First-principles data

Calculations on iron-doped HfO<sub>2</sub> in the polar Pca2_1 phase, Fe on 6.25% of cation sites with compensating V_O on 1.56% of O sites (stress-free, one quasi-random Hf30Fe2O63 cell, single domain, axis 1 the long one and 3 along the polarization as counted from fluorite) with r2SCAN (remark: not checked against measurements) yield an elastic modulus C11 of 324 GPa, an elastic modulus C22 of 385 GPa, an elastic modulus C33 of 391 GPa, an elastic modulus C23 of 120 GPa, an elastic modulus C13 of 87 GPa and an elastic modulus C12 of 116 GPa. Calculations on a Ga atom (bonded to 5 O; to 4 O without the defect; 3.89 Å from the defect) at an O vacancy holding one H (charge -1; as H on metal; the missing O was bonded to 3 Ga; nearest metals Ga at 2.1 Å, Ga at 2.2 Å, Ga at 2.3 Å, Ga at 3.1 Å and Ga at 3.7 Å) in a-In-Ga-O (cation ratio In:Ga = 1:5) with r2SCAN (remark: not checked against measurements; a learned potential made the glass; metals trap two of the electrons, and in HSE06 such forms are almost never as stable as charge +1; includes a lasting rearrangement of the glass; without the cell's charged background, about 0.2 eV higher per unit of positive charge; with the core hole its sign may differ) yield an initial-state Ga 1s core-level binding energy shift relative to the Ga average in the defect-free film of 0.20 eV and an initial-state contribution to the Ga 1s binding energy shift, referenced to the same atom with no defect present of -0.16 eV.